β-Si3N4 in No. 176, point defect Cd_Si, charge -2 by r2SCAN => distance of the cadmium atom from its nominal lattice position 0.11 Å